| Formula | Method | Remark | Result |
|---|---|---|---|
| ZnO containing 10^15 Li atoms/cm³, grown at 1050 °C and anion richness 0.87 (0 = anion-poor, 1 = anion-rich) | HSE (33% exact exchange) defect energies in mass-action equations | - | position of the Fermi level at 300 K 0.439 eV; solid solubility as log10(atoms/cm³) 20.19; dopant supersaturation -1.39 eV |
| GeO₂ grown in a hydrogen ambient (10^0 bar, 1200 °C, anion share 1) with Al at a doping level of 10^15 cm⁻³ and given a post-growth anneal at 1000 °C | r²SCAN | hydrogen from H2 or its compound with the anion, whichever gives it the lower chemical potential | position of the Fermi level at 300 K 0.275 eV; acceptor ionization energy 0.112 eV; solid solubility as log10(atoms/cm³) 20.74; dopant supersaturation -2.68 eV |
| GaN containing 10^16.6 Mg atoms/cm³, grown at 1400 °C and anion richness 1 (0 = anion-poor, 1 = anion-rich) | r²SCAN | - | position of the Fermi level at 300 K 0.226 eV; acceptor ionization energy 0.218 eV |